DFT results

KLaPdO3 in C2/m by r2SCAN meta-GGA => r2SCAN gap without SOC 0.69 eV
La2Rh4Sb3Sn in #115 by r2SCAN meta-GGA => bulk modulus B 123 GPa
CIY in #12 by r²SCAN+rVV10 => volume-specific absorption cross-section σ_abs/V of a small sphere in H₂O (400–700 nm) 16 μm²/μm³, volume-specific absorption cross-section σ_abs/V of a small sphere in H₂O (700–1350 nm) 15 μm²/μm³
Br8In2NaPa in #10 by r²SCAN+rVV10 shifted to the HSE06 gap => index of refraction at 32° to the a-axis for a wavelength of 589 nm 2.20, n (E ∥ b, λ = 589 nm) 2.24, refractive index (589 nm, 33° from c) 2.67
Au2O3Rb8 in #12 by r²SCAN+rVV10 => minimum Rb–O interatomic distance 2.67 Å, minimum Rb–Au interatomic distance 3.39 Å
Ag5O4PTe in #129 by r2SCAN meta-GGA => bulk modulus B 67 GPa
Ca2MgSi2 in #12 by r2SCAN meta-GGA => zz component of the Mg electric-field-gradient tensor in its principal axis system -0.54 ×10²¹ V/m², quadrupole asymmetry parameter for magnesium 0.80, size of the Mg NMR quadrupolar coupling CQ 2.58 MHz, highest-frequency Mg NQR line 0.706 MHz
Au2Sn2Zn in #11 by r2SCAN meta-GGA => second-order elastic constant C44 33.9 GPa, second-order elastic constant C55 22.8 GPa, second-order elastic constant C66 13.9 GPa, second-order elastic constant C15 -4.6 GPa, second-order elastic constant C25 9.1 GPa, second-order elastic constant C35 3.4 GPa
Ti3MoIn2 in Cmmm by r2SCAN meta-GGA => zz component of the Mo electric-field-gradient tensor in its principal axis system 4.58 ×10²¹ V/m², quadrupole asymmetry parameter for molybdenum 0.67, size of the Mo NMR quadrupolar coupling CQ 2.44 MHz, highest-frequency Mo NQR line 0.681 MHz
In3La4Si in #25 by r2SCAN meta-GGA => atomic volume 31.4 A^3/atom
Sc8Ge3BiTe4 in R-3m by r2SCAN meta-GGA (remark: metallic, and in good metals electrons carry most of the heat) => Pugh's ratio B/G 1.57, longitudinal wave velocity 4.83 km s⁻¹, sound velocity vT (shear mode) 2.84 km s⁻¹, mean sound velocity vm 3.14 km s⁻¹, Debye temperature θD 324 K, theoretical minimum κL 0.70 W m⁻¹ K⁻¹
Mn3NbPt12 in #123 by r2SCAN meta-GGA => d ln μ/d ln V of the magnetic moment μ 0.43, K 235 GPa
Sc2MgSi2 in P4/mbm by r2SCAN meta-GGA => product of resistivity and electron mean free path along the least favourable axis 38.8 ×10⁻¹⁶ Ω m²
C5H3N2S2 in #4 by r²SCAN+rVV10 => enthalpy of formation 0.20 eV atom⁻¹
WMnIr6 in P4/mmm by r2SCAN meta-GGA => magnetic polarization J 0.36 T, spin polarization at the Fermi level 32 %
Au12InZn6 in #148 by r2SCAN meta-GGA => zz component of the Zn electric-field-gradient tensor in its principal axis system -1.72 ×10²¹ V/m², quadrupole asymmetry parameter for zinc 0.92, size of the Zn NMR quadrupolar coupling CQ 5.08 MHz, highest-frequency Zn NQR line 1.36 MHz, zz component of the In electric-field-gradient tensor in its principal axis system -1.58 ×10²¹ V/m², quadrupole asymmetry parameter for indium 0.00